Simulation summary

According to HSE06+D3(BJ), a free-standing 2D crystal of ordered Ge0.5Sn0.5S2 (on the lattice of GeSnSe4) has an EA of 5.52 eV. According to PBE0@PBE, a free-standing 2D crystal of BiSbTe3 (+1.6% biaxial strain in its plane) (remark: doubtful) has an EA of 4.10 eV.